Relaxed structures from a DFT study of the reaction O-AlMeCl* + H2O → O-AlCl(OH)* + CH4 (co-reactant's ligand exchange; following O-H* + AlMe2Cl → O-AlMeCl* + CH4; the grafted Al is bonded to one O and one OH of the surface) on amorphous HfO2 with 6.7 OH per nm²

They can include metastable forms, forms that only their symmetry keeps from distorting, and reference structures, such as a clean host or a free molecule. Many lattices were held, and may come from another functional. Learned potentials proposed many of the starting structures, and made any amorphous part.

A slab (1 Al, 1 C, 1 Cl, 16 H, 28 Hf and 63 O atoms), relaxed in r2SCAN+rVV10 with the first 49 atoms held:
110
Lattice="11.0452 0 0 -0.3012 10.8186 0 0 0 27.5" pbc="T T F"
H 3.936 6.808 6
O 4.147 7.473 6.655
H 0.503 1.544 7.021
H 2.618 3.776 7.005
O 1.034 0.885 7.479
O 1.971 3.436 7.627
H 6.892 8.544 7.691
O 1.544 9.102 7.869
O 9.528 8.735 8.066
Hf 3.057 7.979 8.209
H 4.377 10.627 8.22
O 2.018 6.307 8.3
O 4.565 9.685 8.312
O 6.901 8.257 8.61
Hf -0.088 9.996 8.559
O 10.165 4.413 8.75
Hf 2.333 1.742 8.914
O 4.261 1.958 8.916
Hf 1.026 4.792 8.981
H 6.879 6.044 8.958
O 9.872 0.572 9.287
O 6.962 5.309 9.578
O 7.571 2.533 9.751
Hf 8.725 8.243 9.782
O 1.72 0.124 9.932
Hf 5.617 9.168 10.042
O 1.548 3.061 10.13
Hf 8.717 4.309 10.109
O 3.958 7.954 10.117
Hf 5.618 2.347 10.356
O 9.403 6.454 10.389
O 10.53 9.066 10.431
O 5.564 0.263 10.567
Hf 8.797 1.012 10.78
O 7.66 9.826 10.836
O 0.983 5.385 10.872
O 5.046 4.194 10.951
O 6.887 7.56 10.973
O 9.74 2.813 11.215
Hf 6.206 5.764 11.69
O 1.466 8.172 11.661
Hf 0.733 10.249 11.7
Hf -0.152 6.857 11.828
Hf 0.517 3.438 11.92
O 7.726 4.499 11.956
O 4.279 2.079 12.061
O 6.846 1.814 12.203
Hf 3.387 7.977 12.179
O 5.192 9.052 12.168
O 9.959 0.176 12.262
O 0.987 1.484 12.344
O 4.184 6.123 12.344
O 2.788 10.188 12.548
Hf 5.157 0.3 12.635
O 10.286 5.042 12.586
Hf 7.385 8.691 12.746
Hf 4.039 3.973 12.82
O 9.405 8.106 12.82
O 2.074 3.968 13.142
O 6.787 6.866 13.442
O 6.714 10.457 13.482
Hf 7.477 3.14 13.582
O 5.811 4.324 13.606
O 0.443 9.917 13.728
O 0.404 6.863 13.909
Hf 10.783 1.07 13.989
O -0.058 3.166 14.202
O 3.012 8.124 14.243
O 8.859 1.755 14.3
O 4.47 0.066 14.531
Hf 10.275 5.155 14.571
O 8.3 4.74 14.802
Hf 10.174 8.613 14.759
Hf 2.25 10.092 14.759
O 3.879 2.818 14.946
H 5.689 5.09 14.863
O 7.879 8.715 14.912
O 6.525 1.882 14.985
O 3.223 5.242 15.049
O 1.546 1.236 15.068
Hf 1.887 3.336 15.12
Hf 7.876 0.162 15.151
Hf 7.51 6.624 15.324
Hf 1.938 6.806 15.374
O 9.588 10.513 15.375
O 9.53 6.841 15.629
O 0.775 5.036 15.823
O 5.808 5.542 15.781
O 0.985 8.645 15.846
Hf 4.87 1.416 15.986
O 6.519 0.096 16.742
O 3.088 10.798 16.673
Hf 4.207 4.85 16.89
O 2.475 3.562 17.183
O 2.876 6.538 17.223
H 5.974 10.145 17.292
O 5.088 2.943 17.429
O 7.313 7.084 17.412
H 2.833 0.011 17.457
H 1.76 4.036 17.627
H 8.158 7.43 17.726
H 3.156 7.182 17.89
H 5.67 3.023 18.19
O 5.094 5.578 18.444
Cl 4.899 8.72 18.635
Al 6.137 6.891 18.823
C 7.211 6.882 20.445
H 7.867 6.005 20.505
H 7.849 7.768 20.541
H 6.578 6.862 21.339

A slab (1 Al, 1 C, 1 Cl, 16 H, 28 Hf and 63 O atoms), relaxed in r2SCAN+rVV10 with the first 49 atoms held:
110
Lattice="11.0452 0 0 -0.3012 10.8186 0 0 0 27.5" pbc="T T F"
H 3.936 6.808 6
O 4.147 7.473 6.655
H 0.503 1.544 7.021
H 2.618 3.776 7.005
O 1.034 0.885 7.479
O 1.971 3.436 7.627
H 6.892 8.544 7.691
O 1.544 9.102 7.869
O 9.528 8.735 8.066
Hf 3.057 7.979 8.209
H 4.377 10.627 8.22
O 2.018 6.307 8.3
O 4.565 9.685 8.312
O 6.901 8.257 8.61
Hf -0.088 9.996 8.559
O 10.165 4.413 8.75
Hf 2.333 1.742 8.914
O 4.261 1.958 8.916
Hf 1.026 4.792 8.981
H 6.879 6.044 8.958
O 9.872 0.572 9.287
O 6.962 5.309 9.578
O 7.571 2.533 9.751
Hf 8.725 8.243 9.782
O 1.72 0.124 9.932
Hf 5.617 9.168 10.042
O 1.548 3.061 10.13
Hf 8.717 4.309 10.109
O 3.958 7.954 10.117
Hf 5.618 2.347 10.356
O 9.403 6.454 10.389
O 10.53 9.066 10.431
O 5.564 0.263 10.567
Hf 8.797 1.012 10.78
O 7.66 9.826 10.836
O 0.983 5.385 10.872
O 5.046 4.194 10.951
O 6.887 7.56 10.973
O 9.74 2.813 11.215
Hf 6.206 5.764 11.69
O 1.466 8.172 11.661
Hf 0.733 10.249 11.7
Hf -0.152 6.857 11.828
Hf 0.517 3.438 11.92
O 7.726 4.499 11.956
O 4.279 2.079 12.061
O 6.846 1.814 12.203
Hf 3.387 7.977 12.179
O 5.192 9.052 12.168
O 9.959 0.175 12.262
O 0.987 1.485 12.344
O 4.185 6.123 12.344
O 2.788 10.189 12.548
Hf 5.156 0.3 12.634
O 10.286 5.042 12.586
Hf 7.385 8.691 12.746
Hf 4.04 3.972 12.821
O 9.406 8.106 12.82
O 2.074 3.968 13.142
O 6.787 6.866 13.442
O 6.714 10.457 13.482
Hf 7.477 3.141 13.582
O 5.811 4.325 13.606
O 0.443 9.917 13.728
O 0.404 6.864 13.909
Hf 10.783 1.07 13.988
O -0.059 3.166 14.201
O 3.012 8.124 14.243
O 8.859 1.754 14.299
O 4.47 0.066 14.532
Hf 10.275 5.155 14.571
O 8.301 4.74 14.802
Hf 10.174 8.614 14.759
Hf 2.25 10.093 14.759
O 3.88 2.82 14.945
H 5.689 5.091 14.862
O 7.88 8.716 14.911
O 6.526 1.883 14.987
O 3.224 5.242 15.048
O 1.546 1.236 15.067
Hf 1.887 3.336 15.119
Hf 7.876 0.162 15.151
Hf 7.51 6.625 15.324
Hf 1.939 6.806 15.374
O 9.588 10.514 15.375
O 9.531 6.841 15.629
O 0.776 5.035 15.822
O 5.808 5.543 15.78
O 0.987 8.645 15.846
Hf 4.871 1.417 15.987
O 6.518 0.095 16.742
O 3.088 10.8 16.673
Hf 4.207 4.849 16.888
O 2.476 3.56 17.182
O 2.874 6.534 17.224
H 5.971 10.143 17.289
O 5.089 2.943 17.43
O 7.31 7.088 17.41
H 2.833 0.014 17.457
H 1.762 4.034 17.628
H 8.155 7.433 17.726
H 3.155 7.179 17.889
H 5.674 3.028 18.188
O 5.096 5.575 18.443
Cl 4.885 8.715 18.629
Al 6.134 6.894 18.82
C 7.207 6.903 20.443
H 7.911 6.064 20.488
H 7.793 7.823 20.559
H 6.573 6.83 21.333

A slab (1 Al, 1 C, 1 Cl, 16 H, 28 Hf and 63 O atoms), relaxed in r2SCAN+rVV10 with the first 49 atoms held:
110
Lattice="11.0452 0 0 -0.3012 10.8186 0 0 0 27.5" pbc="T T F"
H 3.936 6.808 6
O 4.147 7.473 6.655
H 0.503 1.544 7.021
H 2.618 3.776 7.005
O 1.034 0.885 7.479
O 1.971 3.436 7.627
H 6.892 8.544 7.691
O 1.544 9.102 7.869
O 9.528 8.735 8.066
Hf 3.057 7.979 8.209
H 4.377 10.627 8.22
O 2.018 6.307 8.3
O 4.565 9.685 8.312
O 6.901 8.257 8.61
Hf -0.088 9.996 8.559
O 10.165 4.413 8.75
Hf 2.333 1.742 8.914
O 4.261 1.958 8.916
Hf 1.026 4.792 8.981
H 6.879 6.044 8.958
O 9.872 0.572 9.287
O 6.962 5.309 9.578
O 7.571 2.533 9.751
Hf 8.725 8.243 9.782
O 1.72 0.124 9.932
Hf 5.617 9.168 10.042
O 1.548 3.061 10.13
Hf 8.717 4.309 10.109
O 3.958 7.954 10.117
Hf 5.618 2.347 10.356
O 9.403 6.454 10.389
O 10.53 9.066 10.431
O 5.564 0.263 10.567
Hf 8.797 1.012 10.78
O 7.66 9.826 10.836
O 0.983 5.385 10.872
O 5.046 4.194 10.951
O 6.887 7.56 10.973
O 9.74 2.813 11.215
Hf 6.206 5.764 11.69
O 1.466 8.172 11.661
Hf 0.733 10.249 11.7
Hf -0.152 6.857 11.828
Hf 0.517 3.438 11.92
O 7.726 4.499 11.956
O 4.279 2.079 12.061
O 6.846 1.814 12.203
Hf 3.387 7.977 12.179
O 5.192 9.052 12.168
O 9.962 0.161 12.259
O 0.979 1.474 12.336
O 4.166 6.11 12.32
Hf 5.164 0.303 12.63
O 10.297 5.034 12.589
O 2.798 10.171 12.552
Hf 4.018 4.009 12.752
O 9.408 8.089 12.801
Hf 7.372 8.677 12.758
O 2.084 3.847 13.16
O 6.732 6.877 13.466
O 6.679 10.447 13.51
Hf 7.484 3.126 13.612
O 5.773 4.243 13.589
O 0.452 9.907 13.73
O 0.415 6.864 13.899
Hf 10.786 1.056 13.984
O -0.078 3.149 14.228
O 3.037 8.118 14.245
O 8.853 1.711 14.26
O 4.409 0.222 14.513
Hf 10.242 5.148 14.575
Hf 10.163 8.596 14.748
O 8.296 4.689 14.82
H 5.768 4.931 14.835
Hf 2.258 10.096 14.75
O 7.934 8.748 14.858
O 3.2 5.193 14.959
O 1.572 1.228 15.064
O 6.563 1.871 15.092
Hf 7.909 0.124 15.158
Hf 1.85 3.317 15.157
O 3.898 2.893 15.323
Hf 7.478 6.676 15.419
Hf 1.934 6.815 15.364
O 9.624 10.514 15.388
O 9.52 6.83 15.599
O 0.769 5.05 15.812
O 5.845 5.359 15.772
O 1.008 8.617 15.849
Hf 4.932 1.336 16.102
Hf 4.188 4.671 16.692
O 3.15 10.673 16.678
O 6.247 10.793 16.76
O 3.024 6.449 17.138
O 2.374 3.622 17.241
O 6.992 7.319 17.178
H 6.056 9.973 17.247
H 2.752 10.445 17.524
O 5.087 2.868 17.584
H 1.699 4.197 17.624
H 3.321 7.087 17.81
H 5.84 2.997 18.168
O 5.185 5.496 18.458
Al 6.202 7.02 18.672
Cl 4.658 8.605 18.87
H 4.975 5.084 19.303
H 7.917 5.975 20.287
C 7.216 6.816 20.324
H 7.809 7.712 20.536
H 6.57 6.662 21.197

A slab (1 Al, 1 C, 1 Cl, 18 H, 28 Hf and 64 O atoms), relaxed in r2SCAN+rVV10 with the first 49 atoms held:
113
Lattice="11.0452 0 0 -0.3012 10.8186 0 0 0 30" pbc="T T F"
H 3.936 6.808 6
O 4.147 7.473 6.655
H 0.503 1.544 7.021
H 2.618 3.776 7.005
O 1.034 0.885 7.479
O 1.971 3.436 7.627
H 6.892 8.544 7.691
O 1.544 9.102 7.87
O 9.528 8.735 8.066
Hf 3.057 7.979 8.209
H 4.377 10.627 8.22
O 2.018 6.307 8.3
O 4.565 9.685 8.312
O 6.901 8.257 8.61
Hf -0.088 9.996 8.559
O 10.165 4.413 8.75
Hf 2.333 1.742 8.914
O 4.261 1.958 8.916
Hf 1.026 4.792 8.981
H 6.879 6.044 8.958
O 9.872 0.572 9.287
O 6.962 5.309 9.578
O 7.571 2.533 9.751
Hf 8.725 8.243 9.782
O 1.72 0.124 9.932
Hf 5.617 9.168 10.042
O 1.548 3.061 10.13
Hf 8.717 4.309 10.109
O 3.958 7.954 10.117
Hf 5.618 2.347 10.356
O 9.403 6.454 10.389
O 10.53 9.066 10.431
O 5.564 0.263 10.567
Hf 8.797 1.012 10.78
O 7.66 9.826 10.836
O 0.983 5.385 10.872
O 5.046 4.194 10.951
O 6.887 7.56 10.973
O 9.74 2.813 11.216
Hf 6.206 5.764 11.69
O 1.466 8.172 11.661
Hf 0.733 10.249 11.7
Hf -0.152 6.857 11.828
Hf 0.517 3.438 11.92
O 7.726 4.499 11.956
O 4.279 2.079 12.061
O 6.846 1.814 12.203
Hf 3.387 7.977 12.179
O 5.192 9.052 12.168
O 9.968 0.179 12.26
O 0.995 1.489 12.345
O 4.185 6.124 12.343
Hf 5.169 0.302 12.633
O 10.291 5.044 12.583
O 2.791 10.187 12.554
Hf 4.027 3.973 12.791
O 9.407 8.114 12.803
Hf 7.385 8.683 12.756
O 2.069 3.974 13.151
O 6.798 6.857 13.479
O 6.708 10.457 13.492
Hf 7.487 3.148 13.583
O 5.799 4.294 13.563
O 0.444 9.925 13.732
O 0.384 6.879 13.914
Hf 10.792 1.076 13.989
O -0.066 3.171 14.205
O 8.86 1.746 14.282
O 3.007 8.127 14.25
O 4.47 0.09 14.533
Hf 10.238 5.162 14.569
O 8.287 4.73 14.751
H 5.716 4.961 14.814
Hf 10.152 8.619 14.751
Hf 2.249 10.097 14.759
O 7.909 8.751 14.882
O 6.529 1.882 15.002
O 3.878 2.857 14.983
Hf 7.896 0.172 15.149
O 1.557 1.251 15.07
Hf 1.869 3.357 15.128
O 3.198 5.265 15.066
Hf 7.463 6.643 15.404
Hf 1.904 6.823 15.379
O 9.601 10.534 15.387
O 9.494 6.857 15.62
O 5.807 5.405 15.737
O 0.745 5.048 15.828
O 0.98 8.656 15.854
Hf 4.861 1.443 15.982
H 6.048 8.601 16.575
O 3.106 10.794 16.671
O 6.538 0.105 16.775
Hf 4.199 4.867 16.86
O 6.424 7.786 16.93
O 2.457 3.593 17.194
O 2.865 6.539 17.233
O 7.853 5.514 17.425
O 5.057 2.953 17.464
H 2.577 10.78 17.475
H 1.744 4.102 17.602
H 6.11 10.364 17.551
H 6.975 5.279 17.815
H 3.034 7.181 17.939
H 8.345 5.966 18.123
H 5.595 2.988 18.259
O 5.221 5.679 18.349
Al 5.873 7.27 18.606
Cl 4.353 8.786 19.023
H 8.259 7.885 19.431
C 7.376 7.393 19.863
H 7.7 6.419 20.249
H 7.107 7.985 20.744

A slab (1 Al, 1 C, 1 Cl, 18 H, 28 Hf and 64 O atoms), relaxed in r2SCAN+rVV10 with the first 49 atoms held:
113
Lattice="11.0452 0 0 -0.3012 10.8186 0 0 0 30" pbc="T T F"
H 3.936 6.808 6
O 4.147 7.473 6.655
H 0.503 1.544 7.021
H 2.618 3.776 7.005
O 1.034 0.885 7.479
O 1.971 3.436 7.627
H 6.892 8.544 7.691
O 1.544 9.102 7.87
O 9.528 8.735 8.066
Hf 3.057 7.979 8.209
H 4.377 10.627 8.22
O 2.018 6.307 8.3
O 4.565 9.685 8.312
O 6.901 8.257 8.61
Hf -0.088 9.996 8.559
O 10.165 4.413 8.75
Hf 2.333 1.742 8.914
O 4.261 1.958 8.916
Hf 1.026 4.792 8.981
H 6.879 6.044 8.958
O 9.872 0.572 9.287
O 6.962 5.309 9.578
O 7.571 2.533 9.751
Hf 8.725 8.243 9.782
O 1.72 0.124 9.932
Hf 5.617 9.168 10.042
O 1.548 3.061 10.13
Hf 8.717 4.309 10.109
O 3.958 7.954 10.117
Hf 5.618 2.347 10.356
O 9.403 6.454 10.389
O 10.53 9.066 10.431
O 5.564 0.263 10.567
Hf 8.797 1.012 10.78
O 7.66 9.826 10.836
O 0.983 5.385 10.872
O 5.046 4.194 10.951
O 6.887 7.56 10.973
O 9.74 2.813 11.216
Hf 6.206 5.764 11.69
O 1.466 8.172 11.661
Hf 0.733 10.249 11.7
Hf -0.152 6.857 11.828
Hf 0.517 3.438 11.92
O 7.726 4.499 11.956
O 4.279 2.079 12.061
O 6.846 1.814 12.203
Hf 3.387 7.977 12.179
O 5.192 9.052 12.168
O 9.969 0.175 12.256
O 1 1.489 12.349
O 4.179 6.126 12.345
Hf 5.165 0.303 12.639
O 10.281 5.042 12.575
O 2.786 10.18 12.563
Hf 4.036 3.966 12.812
O 9.406 8.11 12.788
Hf 7.383 8.695 12.751
O 2.068 4.01 13.159
O 6.766 6.878 13.464
O 6.699 10.457 13.5
Hf 7.485 3.147 13.575
O 5.808 4.307 13.58
O 0.44 9.922 13.728
O 0.386 6.873 13.904
Hf 10.777 1.068 13.986
O -0.073 3.158 14.182
O 8.848 1.738 14.277
O 3.044 8.126 14.282
O 4.467 0.076 14.539
Hf 10.231 5.155 14.557
Hf 10.14 8.619 14.739
O 8.278 4.735 14.781
Hf 2.244 10.095 14.76
O 3.857 2.83 14.913
O 7.947 8.758 14.871
O 6.513 1.906 14.986
H 5.802 4.82 14.957
O 1.538 1.239 15.085
Hf 1.865 3.326 15.111
O 3.256 5.304 15.112
Hf 7.886 0.166 15.163
Hf 7.432 6.658 15.373
Hf 1.882 6.812 15.37
O 9.604 10.539 15.395
O 9.484 6.842 15.585
O 0.75 5.021 15.796
H 4.931 7.98 15.76
O 0.979 8.65 15.844
O 5.92 5.238 15.88
Hf 4.861 1.448 15.976
O 5.734 7.861 16.284
O 3.101 10.788 16.686
O 6.542 0.19 16.774
H 8.201 3.031 16.922
Hf 4.173 4.875 16.906
O 2.465 3.539 17.173
H 9.579 1.937 17.256
O 2.679 6.494 17.265
H 2.803 0.078 17.433
H 6.094 10.289 17.41
O 5.034 2.963 17.482
C 9.012 2.8 17.615
H 1.744 4.014 17.607
O 7.562 6.842 17.557
H 9.678 3.663 17.677
H 5.862 3.045 17.969
H 8.389 6.897 18.034
Al 5.896 7.301 17.983
H 2.77 7.005 18.073
O 4.96 5.924 18.359
H 8.617 2.578 18.608
Cl 5.795 8.974 19.305

A slab (1 Al, 1 C, 1 Cl, 18 H, 28 Hf and 64 O atoms), relaxed in r2SCAN+rVV10 with the first 49 atoms held:
113
Lattice="11.0452 0 0 -0.3012 10.8186 0 0 0 30" pbc="T T F"
H 3.936 6.808 6
O 4.147 7.473 6.655
H 0.503 1.544 7.021
H 2.618 3.776 7.005
O 1.034 0.885 7.479
O 1.971 3.436 7.627
H 6.892 8.544 7.691
O 1.544 9.102 7.87
O 9.528 8.735 8.066
Hf 3.057 7.979 8.209
H 4.377 10.627 8.22
O 2.018 6.307 8.3
O 4.565 9.685 8.312
O 6.901 8.257 8.61
Hf -0.088 9.996 8.559
O 10.165 4.413 8.75
Hf 2.333 1.742 8.914
O 4.261 1.958 8.916
Hf 1.026 4.792 8.981
H 6.879 6.044 8.958
O 9.872 0.572 9.287
O 6.962 5.309 9.578
O 7.571 2.533 9.751
Hf 8.725 8.243 9.782
O 1.72 0.124 9.932
Hf 5.617 9.168 10.042
O 1.548 3.061 10.13
Hf 8.717 4.309 10.109
O 3.958 7.954 10.117
Hf 5.618 2.347 10.356
O 9.403 6.454 10.389
O 10.53 9.066 10.431
O 5.564 0.263 10.567
Hf 8.797 1.012 10.78
O 7.66 9.826 10.836
O 0.983 5.385 10.872
O 5.046 4.194 10.951
O 6.887 7.56 10.973
O 9.74 2.813 11.216
Hf 6.206 5.764 11.69
O 1.466 8.172 11.661
Hf 0.733 10.249 11.7
Hf -0.152 6.857 11.828
Hf 0.517 3.438 11.92
O 7.726 4.499 11.956
O 4.279 2.079 12.061
O 6.846 1.814 12.203
Hf 3.387 7.977 12.179
O 5.192 9.052 12.168
O 9.97 0.173 12.254
O 1 1.482 12.34
O 4.182 6.123 12.341
Hf 5.161 0.3 12.631
O 10.284 5.038 12.575
O 2.783 10.189 12.557
Hf 7.402 8.688 12.746
Hf 4.038 3.972 12.817
O 9.409 8.103 12.837
O 2.074 3.978 13.145
O 6.785 6.87 13.443
O 6.718 10.455 13.471
Hf 7.478 3.148 13.575
O 5.808 4.33 13.601
O 0.434 9.902 13.75
O 0.42 6.858 13.913
Hf 10.787 1.073 13.977
O -0.046 3.154 14.191
O 3.02 8.124 14.242
O 8.859 1.764 14.267
O 4.477 0.066 14.531
Hf 10.281 5.137 14.558
O 8.304 4.711 14.796
Hf 10.149 8.617 14.83
Hf 2.259 10.09 14.754
O 3.883 2.806 14.931
H 5.702 5.062 14.865
O 7.898 8.726 14.914
O 6.53 1.889 14.987
Hf 7.869 0.183 15.131
O 1.549 1.23 15.076
Hf 1.897 3.326 15.119
O 3.248 5.236 15.054
Hf 7.514 6.612 15.316
Hf 1.959 6.785 15.354
O 9.584 10.572 15.38
O 9.523 6.788 15.567
O 0.786 5.023 15.817
O 5.828 5.512 15.785
O 1.027 8.633 15.889
Hf 4.875 1.42 15.985
O 6.532 0.105 16.742
O 3.105 10.797 16.673
Hf 4.226 4.861 16.905
O 2.492 3.562 17.183
O 2.879 6.536 17.227
O 9.839 8.795 17.315
H 9.806 9.764 17.305
H 5.981 10.148 17.282
O 5.094 2.945 17.435
O 7.326 7.163 17.368
H 10.794 8.596 17.386
H 2.583 10.807 17.48
H 1.774 4.043 17.615
H 8.131 7.658 17.603
H 3.183 7.195 17.868
H 5.711 3.022 18.168
O 5.141 5.613 18.429
Cl 4.901 8.743 18.643
Al 6.187 6.934 18.794
C 7.265 6.939 20.413
H 7.929 6.069 20.469
H 7.899 7.831 20.487
H 6.642 6.923 21.313

A slab (1 Al, 1 C, 1 Cl, 18 H, 28 Hf and 64 O atoms), relaxed in r2SCAN+rVV10 with the first 49 atoms held:
113
Lattice="11.0452 0 0 -0.3012 10.8186 0 0 0 30" pbc="T T F"
H 3.936 6.808 6
O 4.147 7.473 6.655
H 0.503 1.544 7.021
H 2.618 3.776 7.005
O 1.034 0.885 7.479
O 1.971 3.436 7.627
H 6.892 8.544 7.691
O 1.544 9.102 7.87
O 9.528 8.735 8.066
Hf 3.057 7.979 8.209
H 4.377 10.627 8.22
O 2.018 6.307 8.3
O 4.565 9.685 8.312
O 6.901 8.257 8.61
Hf -0.088 9.996 8.559
O 10.165 4.413 8.75
Hf 2.333 1.742 8.914
O 4.261 1.958 8.916
Hf 1.026 4.792 8.981
H 6.879 6.044 8.958
O 9.872 0.572 9.287
O 6.962 5.309 9.578
O 7.571 2.533 9.751
Hf 8.725 8.243 9.782
O 1.72 0.124 9.932
Hf 5.617 9.168 10.042
O 1.548 3.061 10.13
Hf 8.717 4.309 10.109
O 3.958 7.954 10.117
Hf 5.618 2.347 10.356
O 9.403 6.454 10.389
O 10.53 9.066 10.431
O 5.564 0.263 10.567
Hf 8.797 1.012 10.78
O 7.66 9.826 10.836
O 0.983 5.385 10.872
O 5.046 4.194 10.951
O 6.887 7.56 10.973
O 9.74 2.813 11.216
Hf 6.206 5.764 11.69
O 1.466 8.172 11.661
Hf 0.733 10.249 11.7
Hf -0.152 6.857 11.828
Hf 0.517 3.438 11.92
O 7.726 4.499 11.956
O 4.279 2.079 12.061
O 6.846 1.814 12.203
Hf 3.387 7.977 12.179
O 5.192 9.052 12.168
O 9.98 0.162 12.237
O 0.995 1.488 12.344
O 4.185 6.121 12.343
O 2.788 10.172 12.538
Hf 5.173 0.298 12.633
O 10.286 5.039 12.583
Hf 4.037 3.978 12.815
O 9.402 8.106 12.822
Hf 7.378 8.711 12.762
O 2.073 3.949 13.146
O 6.79 6.874 13.45
O 6.699 10.462 13.538
Hf 7.479 3.13 13.582
O 5.809 4.317 13.6
O 0.443 9.913 13.725
O 0.405 6.862 13.908
Hf 10.78 1.063 13.965
O 8.854 1.726 14.22
O -0.072 3.16 14.217
O 3.018 8.128 14.249
O 4.417 0.142 14.5
Hf 10.274 5.154 14.567
Hf 2.244 10.089 14.748
O 8.305 4.715 14.826
Hf 10.173 8.606 14.758
H 5.707 5.064 14.853
O 7.901 8.716 14.932
O 3.891 2.856 15.017
O 3.218 5.248 15.026
O 1.539 1.241 15.073
O 6.556 1.919 15.073
Hf 1.883 3.33 15.125
Hf 7.904 0.174 15.232
Hf 7.508 6.623 15.328
Hf 1.941 6.805 15.375
O 9.618 10.515 15.374
O 9.526 6.829 15.628
O 0.769 5.034 15.823
O 5.821 5.511 15.777
O 0.982 8.637 15.847
Hf 4.867 1.391 16.009
O 3.085 10.753 16.666
O 6.07 10.759 16.655
H 8.07 2.366 16.9
Hf 4.204 4.802 16.854
H 9.501 1.784 16.981
O 8.568 1.55 17.058
O 2.437 3.575 17.195
O 2.884 6.501 17.215
H 5.789 9.981 17.169
O 7.253 7.113 17.401
O 5.064 2.895 17.477
H 2.572 10.693 17.477
H 1.743 4.113 17.599
H 8.06 7.539 17.719
H 3.172 7.13 17.894
H 5.441 2.975 18.358
O 5.087 5.511 18.429
Cl 4.807 8.646 18.705
Al 6.096 6.844 18.82
H 7.91 5.992 20.431
C 7.209 6.836 20.418
H 7.804 7.75 20.525
H 6.603 6.756 21.326

A slab (1 Al, 1 C, 1 Cl, 18 H, 28 Hf and 64 O atoms), relaxed in r2SCAN+rVV10 with the first 49 atoms held:
113
Lattice="11.0452 0 0 -0.3012 10.8186 0 0 0 30" pbc="T T F"
H 3.936 6.808 6
O 4.147 7.473 6.655
H 0.503 1.544 7.021
H 2.618 3.776 7.005
O 1.034 0.885 7.479
O 1.971 3.436 7.627
H 6.892 8.544 7.691
O 1.544 9.102 7.87
O 9.528 8.735 8.066
Hf 3.057 7.979 8.209
H 4.377 10.627 8.22
O 2.018 6.307 8.3
O 4.565 9.685 8.312
O 6.901 8.257 8.61
Hf -0.088 9.996 8.559
O 10.165 4.413 8.75
Hf 2.333 1.742 8.914
O 4.261 1.958 8.916
Hf 1.026 4.792 8.981
H 6.879 6.044 8.958
O 9.872 0.572 9.287
O 6.962 5.309 9.578
O 7.571 2.533 9.751
Hf 8.725 8.243 9.782
O 1.72 0.124 9.932
Hf 5.617 9.168 10.042
O 1.548 3.061 10.13
Hf 8.717 4.309 10.109
O 3.958 7.954 10.117
Hf 5.618 2.347 10.356
O 9.403 6.454 10.389
O 10.53 9.066 10.431
O 5.564 0.263 10.567
Hf 8.797 1.012 10.78
O 7.66 9.826 10.836
O 0.983 5.385 10.872
O 5.046 4.194 10.951
O 6.887 7.56 10.973
O 9.74 2.813 11.216
Hf 6.206 5.764 11.69
O 1.466 8.172 11.661
Hf 0.733 10.249 11.7
Hf -0.152 6.857 11.828
Hf 0.517 3.438 11.92
O 7.726 4.499 11.956
O 4.279 2.079 12.061
O 6.846 1.814 12.203
Hf 3.387 7.977 12.179
O 5.192 9.052 12.168
O 9.942 0.181 12.268
O 0.985 1.485 12.344
O 4.188 6.125 12.352
O 2.784 10.179 12.531
Hf 5.166 0.302 12.637
O 10.281 5.046 12.579
Hf 4.036 3.965 12.823
O 9.397 8.107 12.798
Hf 7.378 8.714 12.751
O 2.064 4.008 13.144
O 6.78 6.883 13.45
Hf 7.473 3.122 13.603
O 5.814 4.316 13.605
O 6.693 10.457 13.553
O 0.44 9.917 13.716
O 0.392 6.872 13.908
Hf 10.762 1.07 13.985
O -0.08 3.166 14.181
O 2.995 8.135 14.25
O 8.836 1.724 14.369
O 4.417 0.112 14.506
Hf 10.255 5.154 14.561
Hf 10.164 8.598 14.729
Hf 2.233 10.093 14.746
O 8.291 4.723 14.807
O 3.848 2.846 14.869
H 5.724 5.011 14.889
O 7.906 8.726 14.9
O 6.509 1.893 15.024
O 1.52 1.252 15.075
Hf 1.867 3.344 15.104
O 3.225 5.286 15.084
Hf 7.86 0.13 15.254
Hf 7.488 6.628 15.318
Hf 1.914 6.819 15.381
O 9.628 10.504 15.359
O 9.506 6.833 15.609
O 0.758 5.035 15.814
O 5.836 5.478 15.804
O 0.959 8.651 15.852
Hf 4.809 1.454 15.963
O 6.31 0.082 16.704
O 3.054 10.801 16.659
Hf 4.191 4.905 16.907
O 2.48 3.565 17.166
O 2.83 6.571 17.249
O 7.096 7.382 17.273
H 5.728 10.145 17.255
O 5.052 2.984 17.421
H 7.642 8.177 17.4
H 9.327 10.241 17.39
O 8.374 10.1 17.514
H 2.51 10.806 17.452
H 1.754 4.025 17.608
H 3.067 7.204 17.938
H 5.752 3.071 18.074
O 5.092 5.683 18.434
H 8.105 10.461 18.367
Al 6.107 7.024 18.785
Cl 4.83 8.841 18.848
H 7.955 6.083 20.302
C 7.314 6.972 20.313
H 7.983 7.841 20.35
H 6.768 6.962 21.262
